DFT results

| formula | space group | case | functional | remark | maximum zone-center phonon frequency (no LO-TO splitting) [cm-1] |
|---|---|---|---|---|---|
| ZrNi6Al | P4/mmm | at 4 GPa | DFT-r2SCAN | without LO-TO splitting | 352 |